Y3O2 (R-3m, No. 166) / GGA-PBEsol / atomic volume: 17.3 Å³/atom
C14H30Cl2N4O8 (P1), at 1 GPa / rVV10 (remark: without LO-TO splitting) / highest Γ-point phonon frequency: 3362 cm^-1
Ba3GeO (Pm-3m) / MACE-MPA-0 (machine-learned potential) / K0: 41 GPa
L12 FePd3 / GGA-PBEsol / calculated bandgap: 0.00 eV [measured: band gap = 0 eV (a metal, no gap)]